Simulation summary

DFT (PBEsol) predicts that NiAg2Cu2Ir2 [P1, No. 1] (ordered, space group Cm, 46% unlike pairs) (remark: doubtful: the average over energy may be far from the value at the Fermi level itself, and can even change the other way) has a mean density of states in a window of roughly ±0.4 eV centred on EF of 0.830 states/eV per atom.
SOGGA gives Ti2V2SSe7 [P3m1, No. 156] a mean density of states in a window of roughly ±0.4 eV centred on EF of 0.486 states/eV per atom, a degree of spin polarisation around EF of -15.26 % and a max. atomic spin moment ms of 0.906 Bohr magnetons.
r2SCAN meta-GGA gives V3Te4 [R-3] a mean density of states in a window of roughly ±0.4 eV centred on EF of 0.851 states/eV per atom.
r2SCAN+SOC gives Sc6Zr3SO2 [C2/m, No. 12] a mean density of states in a window of roughly ±0.4 eV centred on EF of 0.863 states/eV per atom.